Simulation summary

Within optB88-vdW, CdSnPCl (space group P3m1) is found to have a theoretical electronic band gap of 0.00 eV.
K3TaNb2O9 (space group Cm) was studied in PBE (remark: doubtful), where its hole conductivity effective mass (directional harmonic mean) equals 1.506 m0.
Within HSE06, ordered Cd0.5Zn0.5S (space group P-4m2, No. 115) is found to have a theoretical electronic band gap of 2.37 eV.
Within PBEsol, L12 Ni3Mn (space group Pm-3m) (+1% biaxial strain in the (111) plane) is found to have an average DOS within approximately ±0.2 eV of the Fermi level of 1.113 states/eV per atom, a near-E_F spin polarization of 8.33 %, a maximum site-projected spin moment of 3.097 μ_B, an elastic strain energy of 2.842 meV per atom and an avg. in-plane stress (+ = tension) of 4.278 GPa. As measured, unstrained Ni3Mn (Pm-3m) has an ordered moment of 3.15 μB (for Mn, atomically ordered alloy, approximate value).